[HSE06] silver chromium chloride (Ag3CrCl8) (space group No. 21): computed band-gap energy = 0.00 eV